Simulation summary

According to r2SCAN+U, W4B6O15 (R3, #146) has a magnetization M of 0.0 μB/atom. According to r2SCAN+rVV10, Sn3O5Te (P21) has a volume of 16 Å^3/atom. At the diffusion Monte Carlo on cohesion (with LDA's fixed nodes, against r2SCAN) level, Ba2ScSbO6 (Fm-3m) shows a change in cohesive energy on going from DFT to diffusion QMC of -0.07 eV per atom. At the r2SCAN level, Ba3SrAl2Os2O12 (Pn-3m, #224) shows a bulk modulus of 182 GPa. At the PET-MAD, harmonic, on a structure that the potential relaxed and DFT didn't level, Mg2HfAs (Pm) shows a wavenumber of the lowest-lying q = 0 optical phonon computed with an ML potential (negative for an unstable mode) of 8 cm⁻¹, a highest Γ-point phonon frequency without LO-TO splitting (machine-learning potential) of 290 cm⁻¹, a lowest cell-doubling zone-boundary phonon frequency (MLIP, imaginary modes shown as negative) of -64 cm⁻¹, a largest imaginary phonon frequency from a machine-learning potential (given as negative, 0 if none) of -64 cm⁻¹ and an upper limit of the phonon spectrum predicted by an ML potential of 290 cm⁻¹. According to r2SCAN+U, LaCo2F7 (P2_12_12_1, #19) has a formation enthalpy of -3.1 eV per atom. According to r2SCAN, Sc2VN3 (P-3m1, #164) has a maximum local magnetic moment of 1.20 Bohr magnetons, a magnetisation μ_0M of 0.00 T, an absolute DOS spin polarization at E_F of 0.00 % and a ferromagnetic stabilization energy relative to the lowest competing magnetic order of -105 meV per magnetic atom. At the HSE06+D3 level, Tl8In6Se11 (Cm, #8) shows a magnetization M of 0.0 μB/atom. At the r2SCAN+U level, Ti3SiO6 (C2, #5) shows a magnetization M of 0.0 μB/atom. According to r2SCAN+rVV10, Ni3CuGe3Si (Pm, #6) has a rigidity modulus of 55 GPa and an elastic modulus (E) of 145 GPa. At the r2SCAN+DMFT at 600 K with a fixed double counting level, Co5Ni6Al (Pmmm, #47) (double counting: fixed, bands: r2scan, kelvin: 600) shows a magnetic-ion contribution to the states at the poorer edge of the DMFT gap (0 if there is no gap or a wide band sets it) of 0.00 %. At the r2SCAN level, SrY2BiSe6 (P2/m) shows a formation enthalpy of -1.6 eV per atom.